Computed values

We ran r2SCAN on monoclinic Cu2In2SSe2Te [C2, #5] and found that its maximum zone-centre phonon frequency ω_max of the modelled cell is 288.2 cm⁻¹ and its alloy formation enthalpy from the C2 parent compounds Cu2In2SSe3 and Cu2In2STe3 is 5.128 meV atom⁻¹. We ran BEEF-vdW on orthorhombic As2GeSe2Sn [Pnna, #52] and found that its maximum zone-centre phonon frequency ω_max of the modelled cell is 282.9 cm⁻¹. We ran PBEsol on cubic In5Mg3Pt4 [P-43m, #215] and found that its maximum zone-centre phonon frequency ω_max of the modelled cell is 236.9 cm⁻¹. When tetragonal BrCl4IK2S [I4, #79] is calculated with PET-OMAD-S (machine-learned potential), the maximum zone-centre phonon frequency ω_max of the modelled cell is 334.2 cm⁻¹ and the alloy formation enthalpy from the I4/m parent compounds K2SCl4Br2 and K2SCl4I2 is 3.436 meV atom⁻¹. When rhombohedral BeBi2K4 [R-3m, #166] is calculated with r2SCAN, the maximum zone-centre phonon frequency ω_max of the modelled cell is 665.3 cm⁻¹. When monoclinic C2KN2Na [C2/c, #15] is calculated with r2SCAN, the maximum zone-centre phonon frequency ω_max of the modelled cell is 2146 cm⁻¹. When trigonal CsF6KPb [P3m1, #156] is calculated with SevenNet-0 (machine-learned potential), the maximum zone-centre phonon frequency ω_max of the modelled cell is 465.8 cm⁻¹. When rhombohedral KScTe2 [R3m, #160] is calculated with PBEsol, the maximum zone-centre phonon frequency ω_max of the modelled cell is 242.0 cm⁻¹.